Computed values

Crystal	System	Method	Remark	Result
InGaZnO4 (amorphous, quench rate = 3 K/ps)	O atom (bonded to 3 In and 1 Zn at 1.99 to 2.25 Å), defect-free, quenched sample 4	r2SCAN with semicore states	such values missed their lab check; a learned potential made the glass; the sign means little, as η is near 1	¹⁷O NMR quadrupolar coupling parameter C_Q -2.21 MHz
a-In–Ga–Zn–O with cation ratio In:Ga:Zn = 4:1:1	O atom (bonded to 4 In at 2.11 to 2.63 Å), defect-free, quenched sample 4	r2SCAN with semicore states	such values missed their lab check; a learned potential made the glass	¹⁷O NMR quadrupolar coupling parameter C_Q -3.31 MHz
a-In–Ga–Zn–O with cation ratio In:Ga:Zn = 3:1:2	O atom (bonded to 3 In and 1 Ga; 2.82 Å from the defect) at an O vacancy holding two H (charge +2; as one H on metal and a hydroxyl; the missing O was bonded to 2 In, 1 Ga and 1 Zn; nearest metals In at 2.0 Å, In at 2.2 Å, Ga at 2.2 Å, Zn at 2.9 Å and Ga at 3.4 Å)	r2SCAN meta-GGA	such values missed their lab check; a learned potential made the glass	¹⁷O NMR quadrupolar coupling parameter C_Q -2.66 MHz; EFG tensor asymmetry 0.25
a-In–Ga–Zn–O with cation ratio In:Ga:Zn = 10:1:1	O atom (bonded to 4 In; 3.21 Å from the defect) at an O vacancy (charge 0; the missing O was bonded to 3 In; nearest metals In at 1.9 Å, In at 2.0 Å, In at 2.3 Å, In at 3.5 Å and In at 3.8 Å)	r2SCAN meta-GGA	such values missed their lab check; a learned potential made the glass; it may ionize in a larger cell	¹⁷O NMR quadrupolar coupling parameter C_Q 1.36 MHz; EFG tensor asymmetry 0.43
a-InGaO (In:Ga = 3:1)	O atom (bonded to 2 In and 1 Ga at 1.90 to 2.18 Å), defect-free, quenched sample 2	r2SCAN meta-GGA	such values missed their lab check; a learned potential made the glass	¹⁷O NMR quadrupolar coupling parameter C_Q 4.46 MHz; EFG tensor asymmetry 0.47
a-InGaO (In:Ga = 1:1)	O atom (bonded to 1 In and 3 Ga; 2.50 Å from the defect) at an O vacancy holding one H (charge -1; as H on metal; the missing O was bonded to 1 In and 2 Ga; nearest metals Ga at 1.9 Å, Ga at 2.0 Å, In at 2.2 Å, In at 3.1 Å and Ga at 3.2 Å)	HSE06 on r2SCAN geometries	such values missed their lab check; a learned potential made the glass; it may ionize in a larger cell; metals trap two of the electrons, and in HSE06 such forms are almost never as stable as charge +1	¹⁷O NMR quadrupolar coupling parameter C_Q 3.54 MHz